[LAK on r2SCAN geometries] non-crystalline InGaZnO4 formed by cooling at 270 kelvin per picosecond, In atom (bonded to 5 O; 3.03 Å from the defect) at an O vacancy holding one H (charge -1; as H on metal; the missing O was bonded to 1 In, 1 Ga and 2 Zn; nearest metals Zn at 1.8 Å, In at 2.0 Å, Ga at 2.2 Å, Zn at 2.3 Å and In at 3.4 Å) (remark: such values missed their lab check, which had only other elements; a learned potential made the glass; it may ionize in a larger cell; metals trap two of the electrons, and in HSE06 such forms are almost never as stable as charge +1; includes a lasting rearrangement of the glass; the sign means little, as η is near 1): C_Q(¹¹⁵In) = 163 MHz